* 3C-SiC in F-43m, Sn on C's site, charge +2, 2 unpaired electrons, no free-carrier scattering: r²SCAN + T-matrix and Boltzmann transport (remark: this method missed its lab check on dopants that give free carriers; the defect's scattering is probably a little low; leaves out scattering by the defect's spin or reorientation; may not be converged in the phonon mesh; rough, as its electronic state depends on the k-points) defect concentration at which κ_latt(300 K) is 10% below its defect-free value 1.4e+18 per cm³, defect concentration at which κ_latt(300 K) is 50% below its defect-free value 2.8e+19 per cm³
* indium(III) arsenide, point defect Mo_In, charge +1, 2 unpaired electrons, no free-carrier scattering: HSE06 (partly with r²SCAN force constants) + T-matrix and Boltzmann transport (remark: the same calculation in r2SCAN missed its lab check on dopants that give free carriers; the defect's scattering is probably a little low; leaves out scattering by the defect's spin or reorientation) defect concentration at which κ_latt(300 K) is 10% below its defect-free value 3e+19 per cm³, defect concentration at which κ_latt(300 K) is 50% below its defect-free value 4.9e+20 per cm³
* rutile GeO2 in P42/mnm, C on O's site, charge -1, 1 unpaired electron, no free-carrier scattering, averaged over directions: PBEsol (partly with r²SCAN force constants) + T-matrix and Boltzmann transport (remark: the same calculation in r2SCAN missed its lab check on dopants that give free carriers; the defect's scattering is probably a little low; leaves out scattering by the defect's spin or reorientation) defect concentration at which κ_latt(300 K) is 10% below its defect-free value 1.2e+20 per cm³
* indium(III) phosphide, point defect Auᵢ, charge +1, no free-carrier scattering: HSE06 (partly with r²SCAN force constants) + T-matrix and Boltzmann transport (remark: the same calculation in r2SCAN missed its lab check on dopants that give free carriers; the defect's scattering is probably a little low; rough, as an atom is too loosely held to be harmonic) defect concentration at which κ_latt(300 K) is 10% below its defect-free value 6.6e+17 per cm³, defect concentration at which κ_latt(300 K) is 50% below its defect-free value 1.3e+19 per cm³
* magnesia, point defect Alᵢ, charge +1, no free-carrier scattering: r²SCAN + T-matrix and Boltzmann transport (remark: this method missed its lab check on dopants that give free carriers; the defect's scattering is probably a little low) defect concentration at which κ_latt(300 K) is 10% below its defect-free value 9.9e+18 per cm³, defect concentration at which κ_latt(300 K) is 50% below its defect-free value 1.4e+20 per cm³
* aluminum arsenide, point defect Ge_As, charge +1, 2 unpaired electrons, no free-carrier scattering: PBEsol (partly with r²SCAN force constants) + T-matrix and Boltzmann transport (remark: the same calculation in r2SCAN missed its lab check on dopants that give free carriers; the defect's scattering is probably a little low; leaves out scattering by the defect's spin or reorientation; rough, as its electronic state depends on the k-points; sensitive to a small gap between the defect's levels) defect concentration at which κ_latt(300 K) is 10% below its defect-free value 6.3e+18 per cm³, defect concentration at which κ_latt(300 K) is 50% below its defect-free value 8.3e+19 per cm³
* zincblende GeSi in F4̄3m, cubic, point defect Fe_Si, ordered model, charge -2, 4 unpaired electrons, no free-carrier scattering: PBEsol (partly with r²SCAN force constants) + T-matrix and Boltzmann transport (remark: the same calculation in r2SCAN missed its lab check on dopants that give free carriers; leaves out scattering by the defect's spin or reorientation; the real, disordered material conducts heat much less well; sensitive to a small gap between the defect's levels) defect concentration at which κ_latt(300 K) is 10% below its defect-free value 1.5e+18 per cm³, defect concentration at which κ_latt(300 K) is 50% below its defect-free value 3.8e+19 per cm³
* alpha-Al2O3 in R-3c, Zr on Al's site, neutral, 1 unpaired electron, averaged over directions: r²SCAN + T-matrix and Boltzmann transport (remark: this method missed its lab check; leaves out scattering by the defect's spin or reorientation) defect concentration at which κ_latt(300 K) is 10% below its defect-free value 1.7e+19 per cm³, defect concentration at which κ_latt(300 K) is 50% below its defect-free value 3e+20 per cm³
* germanium, point defect Co_Ge, neutral, 1 unpaired electron: r²SCAN + T-matrix and Boltzmann transport (remark: this method missed its lab check; leaves out scattering by the defect's spin or reorientation) defect concentration at which κ_latt(300 K) is 10% below its defect-free value 7.8e+18 per cm³, defect concentration at which κ_latt(300 K) is 50% below its defect-free value 1.4e+20 per cm³
* diamond (carbon), point defect Ba_C, charge -2, no free-carrier scattering: HSE06 (partly with r²SCAN force constants) + T-matrix and Boltzmann transport (remark: the same calculation in r2SCAN missed its lab check on dopants that give free carriers; from a small supercell, whose images affect the defect strongly) defect concentration at which κ_latt(300 K) is 10% below its defect-free value 1.1e+18 per cm³, defect concentration at which κ_latt(300 K) is 50% below its defect-free value 1.4e+19 per cm³
* beta-gallium(III) oxide, point defect Sr_Ga, octahedral Ga site, charge -1, no free-carrier scattering, averaged over directions: r²SCAN + T-matrix and Boltzmann transport (remark: this method missed its lab check on dopants that give free carriers; the defect's scattering is probably a little low) defect concentration at which κ_latt(300 K) is 10% below its defect-free value 2.4e+19 per cm³, defect concentration at which κ_latt(300 K) is 50% below its defect-free value 4.8e+20 per cm³
* wurtzite AlN in P63mc, Cr on Al's site, charge -1, 4 unpaired electrons, no free-carrier scattering, averaged over directions: PBEsol (partly with r²SCAN force constants) + T-matrix and Boltzmann transport (remark: the same calculation in r2SCAN missed its lab check on dopants that give free carriers; the defect's scattering is probably a little low; leaves out scattering by the defect's spin or reorientation; sensitive to a small gap between the defect's levels) defect concentration at which κ_latt(300 K) is 10% below its defect-free value 2.6e+18 per cm³, defect concentration at which κ_latt(300 K) is 50% below its defect-free value 4.8e+19 per cm³
* baddeleyite-type hafnia, point defect Fᵢ, charge -1, no free-carrier scattering, averaged over directions: r²SCAN + T-matrix and Boltzmann transport (remark: this method missed its lab check on dopants that give free carriers; the defect's scattering is probably a little low; the host's anharmonic force constants fit less well than usual) defect concentration at which κ_latt(300 K) is 10% below its defect-free value 3.8e+19 per cm³, defect concentration at which κ_latt(300 K) is 50% below its defect-free value 6.1e+20 per cm³
* zinc(II) selenide, zinc monovacancy (V_Zn), charge -2, no free-carrier scattering: r²SCAN + T-matrix and Boltzmann transport (remark: this method missed its lab check on dopants that give free carriers; the defect's scattering is probably a little low; a lower structure may have been missed; this charge state may not be the stable one) defect concentration at which κ_latt(300 K) is 10% below its defect-free value 1.2e+19 per cm³, defect concentration at which κ_latt(300 K) is 50% below its defect-free value 2e+20 per cm³
* zincblende boron phosphide, point defect Moᵢ, neutral: r²SCAN + T-matrix and Boltzmann transport (remark: this method missed its lab check; may not be converged in the phonon mesh; rough, as an atom is too loosely held to be harmonic) defect concentration at which κ_latt(300 K) is 10% below its defect-free value 7.1e+17 per cm³, defect concentration at which κ_latt(300 K) is 50% below its defect-free value 1e+19 per cm³
* wurtzite ZnO in P63mc, Rh on Zn's site, neutral, 3 unpaired electrons, averaged over directions: PBEsol (partly with r²SCAN force constants) + T-matrix and Boltzmann transport (remark: the same calculation in r2SCAN missed its lab check; leaves out scattering by the defect's spin or reorientation) defect concentration at which κ_latt(300 K) is 10% below its defect-free value 8.1e+18 per cm³, defect concentration at which κ_latt(300 K) is 50% below its defect-free value 2e+20 per cm³
* rhombohedral indium gallium zinc oxide in R3m, rhombohedral, point defect Co_Zn, ordered model, charge +1, 4 unpaired electrons, no free-carrier scattering, averaged over directions: r²SCAN + T-matrix and Boltzmann transport (remark: this method missed its lab check on dopants that give free carriers; the defect's scattering is probably a little low; leaves out scattering by the defect's spin or reorientation; the change in the bonds probably reaches beyond the atoms calculated; the real, disordered material conducts heat much less well) defect concentration at which κ_latt(300 K) is 10% below its defect-free value 1.6e+20 per cm³